DFT results

Compound & Space group & System & Theory & Remark & Result \\
\hline
trigonal YAl2Si2 & No. 164 & +2.4% [1-100] uniaxial strain & r2SCAN meta-GGA & - & near-Fermi-level density of states (DOS, window half-width ≈ 0.2 eV) 0.291 states/eV per atom; ΔE vs. the undeformed cell 3.708 meV per atom; uniaxial stress σ (positive in tension) 2.509 GPa \\
rhombohedral Sr2N & No. 166 & with the lattice vectors of Ba2N & PBE+D3(BJ) & - & near-Fermi-level density of states (DOS, window half-width ≈ 0.2 eV) 0.319 states/eV per atom; average vF 4.824 10⁵ m/s \\
hexagonal close-packed Ru & - & external pressure of 2 GPa & DFT (PBEsol) & - & near-Fermi-level density of states (DOS, window half-width ≈ 0.2 eV) 0.759 states/eV per atom; average vF 7.053 10⁵ m/s \\
orthorhombic NiAl2 & No. 71 & - & DFT (PBEsol) & - & near-Fermi-level density of states (DOS, window half-width ≈ 0.2 eV) 0.269 states/eV per atom; average vF 7.738 10⁵ m/s \\
Mo7Ag & C2/m & -1% biaxial strain in the (001) plane & DFT (PBEsol) & - & near-Fermi-level density of states (DOS, window half-width ≈ 0.2 eV) 0.691 states/eV per atom; ΔE vs. the undeformed cell 4.177 meV per atom; average in-plane stress (σxx + σyy)/2 (tensile > 0) -4.199 GPa \\
MoReSe4 & - & nanosheet & DFT (PBEsol) & - & near-Fermi-level density of states (DOS, window half-width ≈ 0.2 eV) 0.425 states/eV per atom \\
trigonal AlB3N2Sb2 & No. 156 & - & vdW-DF-cx & - & near-Fermi-level density of states (DOS, window half-width ≈ 0.2 eV) 0.206 states/eV per atom \\
Nb2CP & P3m1 & - & WC & - & near-Fermi-level density of states (DOS, window half-width ≈ 0.2 eV) 0.627 states/eV per atom; average vF 3.662 10⁵ m/s \\
rhombohedral WNbC2 & No. 166 & with the lattice vectors of CrNbC2 & DFT (PBE) & - & near-Fermi-level density of states (DOS, window half-width ≈ 0.2 eV) 0.401 states/eV per atom; average vF 7.195 10⁵ m/s \\
orthorhombic TaWMo & No. 42 & -1.6% isotropic strain within the (001) plane & DFT-LDA & - & near-Fermi-level density of states (DOS, window half-width ≈ 0.2 eV) 0.454 states/eV per atom; average vF 8.469 10⁵ m/s; ΔE vs. the undeformed cell 11.70 meV per atom; average in-plane stress (σxx + σyy)/2 (tensile > 0) -7.515 GPa \\
NbTiSiGe & Pm & on the lattice of ZrTiSiGe & DFT-LDA & - & near-Fermi-level density of states (DOS, window half-width ≈ 0.2 eV) 0.617 states/eV per atom \\
tetragonal La2TiFeO6 & No. 123 & - & DFT-LDA & - & near-Fermi-level density of states (DOS, window half-width ≈ 0.2 eV) 0.388 states/eV per atom; spin polarization around the Fermi energy -55.64 % \\
Sr2TiNbO6 & P4/mmm & -1% biaxial strain in the (001) plane & r2SCAN+rVV10 & doubtful: the k-mesh, or the interpolation on it, may be too coarse & near-Fermi-level density of states (DOS, window half-width ≈ 0.2 eV) 0.198 states/eV per atom \\
tetragonal LuYTi2O6 & No. 123 & - & r2SCAN meta-GGA & - & near-Fermi-level density of states (DOS, window half-width ≈ 0.2 eV) 0.368 states/eV per atom \\
MgSiTe3 & - & nanosheet & DFT (PBE) & - & near-Fermi-level density of states (DOS, window half-width ≈ 0.2 eV) 0.397 states/eV per atom \\
trigonal TiSnTaS6 & No. 156 & +2% isotropic strain within the (0001) plane & LDA (VWN) & - & near-Fermi-level density of states (DOS, window half-width ≈ 0.2 eV) 0.333 states/eV per atom \\
tetragonal CuIn4 & No. 139 & -1.5% [100] uniaxial strain & RPBE & - & near-Fermi-level density of states (DOS, window half-width ≈ 0.2 eV) 0.405 states/eV per atom \\
cubic perovskite SrVO3 & - & - & DFT (PBEsol) & - & near-Fermi-level density of states (DOS, window half-width ≈ 0.2 eV) 0.311 states/eV per atom; maximum spin magnetic moment on a single atom 0.000 μ_B \\
tetragonal CeFeIrP2 & No. 119 & - & r2SCAN meta-GGA & doubtful & near-Fermi-level density of states (DOS, window half-width ≈ 0.2 eV) 1.096 states/eV per atom \\
monoclinic MoPAs & No. 8 & +2.4% [100] uniaxial strain, lateral dimensions fixed & DFT (PBEsol) & - & near-Fermi-level density of states (DOS, window half-width ≈ 0.2 eV) 0.310 states/eV per atom; ΔE vs. the undeformed cell 9.705 meV per atom; uniaxial stress σ (positive in tension) 8.136 GPa \\
ReSTe & R3m & -1% biaxial strain in the (0001) plane & r2SCAN+rVV10 & - & near-Fermi-level density of states (DOS, window half-width ≈ 0.2 eV) 0.750 states/eV per atom; average vF 3.161 10⁵ m/s \\
rhombohedral In2AsSb & No. 166 & - & PBEsol+SOC & - & near-Fermi-level density of states (DOS, window half-width ≈ 0.2 eV) 0.535 states/eV per atom; average vF 7.776 10⁵ m/s \\
hexagonal YPdAl & - & -2% isotropic strain within the (11-20) plane & DFT (PBE) & - & near-Fermi-level density of states (DOS, window half-width ≈ 0.2 eV) 0.709 states/eV per atom; ΔE vs. the undeformed cell 6.766 meV per atom; average in-plane stress (σxx + σyy)/2 (tensile > 0) -2.738 GPa \\
trigonal SnSi2Ge3 & No. 156 & external pressure of 3 GPa & DFT (PBEsol) & - & near-Fermi-level density of states (DOS, window half-width ≈ 0.2 eV) 0.076 states/eV per atom \\